Computed values

Crystal & System & Theory & Remark & Result \\
\hline
amorphous indium-gallium oxide (2:1 In:Ga) & O atom (neighbours Ga at 1.86 Å (which has 4 O), In at 2.11 Å (5 O), In at 2.11 Å (6 O); 2.78 Å from the defect) at an O vacancy (charge +2; the missing O was bonded to 3 In and 1 Ga; nearest metals In at 2.4 Å, Ga at 2.5 Å, In at 2.5 Å, In at 2.6 Å and Ga at 3.3 Å) & LAK on r²SCAN geometries & such values missed their lab check; a learned potential made the glass; includes a lasting rearrangement of the glass & NQCC C_Q for ¹⁷O 4.72 MHz; quadrupole asymmetry parameter η 0.67 \\
gas-phase oxidative addition NbHCp2 + SiH2Cl2 → NbH(SiH2Cl)Cp2Cl & - & ωB97M-V//ωB97X-D3(BJ) & this method missed its lab check on transition metals' reaction enthalpies; an atom bridges the metal and another atom in the product & H(products) − H(reactants) at 298 K -121.7 kJ mol⁻¹; reaction free energy ΔG at 100 °C and 1 bar -44.2 kJ mol⁻¹; reaction free energy ΔG at 200 °C and 1 bar -23.4 kJ mol⁻¹; reaction free energy ΔG at 300 °C and 1 bar -2.6 kJ mol⁻¹; reaction free energy ΔG at 400 °C and 1 bar 18.0 kJ mol⁻¹ \\